MoH2Cp2 adsorbed on Mo(321) precovered with 6.6 CO per nm² (surface cell area 1.67 nm²) was studied in rev-vdW-DF2 (remark: this method missed its lab check on clean surfaces; an adsorbate's ring lies on the surface, and has nearly left its metal; it may split as it lands), where its adsorption energy difference from the bare surface (positive if weaker) equals 1.00 eV.
Ru(C2H5)Cp(CO)2 adsorbed on Ru(10-15) precovered with 8.9 CO per nm² (surface cell area 1.69 nm²) was studied in r2SCAN+rVV10//rev-vdW-DF2 (remark: the same calculation in rev-vdW-DF2 missed its lab check on clean surfaces; it binds differently on the clean surface), where its adsorption energy difference from the bare surface (positive if weaker) equals 1.01 eV.